Simulation summary

Ga2Al5P4Sb3 (R3m), +1.5% biaxial strain in the (11-20) plane
functional: r²SCAN
mean atomic volume: 25 Å³/atom

orthorhombic ordered ZnS0.5Se0.5 (Pmn2_1, #31)
functional: GGA-PBEsol
mean atomic volume: 21 Å³/atom

rhombohedral Hg7 Se6 Te1 (R3m, #160)
functional: SevenNet-0+D3(BJ) (machine-learned potential)
mean atomic volume: 30 Å³/atom

monoclinic O8 Si3 Ti1 (P2/m, #10)
functional: GGA-PBEsol
mean atomic volume: 8 Å³/atom

trigonal intermetallic Pd2Tl3 (P-3m1, #164)
functional: HSE
mean atomic volume: 22 Å³/atom

rhombohedral ordered Sn0.2Ge0.8S0.2Se0.8 (R3m, #160), uniaxial strain ∥ [0001]: -1%
functional: HSE
mean atomic volume: 24 Å³/atom

rhombohedral intermetallic LaPdAuAg (R3m, #160)
functional: HSE03
mean atomic volume: 23 Å³/atom

HgCd4STe4 (R3m)
functional: PET-MAD-S 1.6 (machine-learned potential)
mean atomic volume: 33 Å³/atom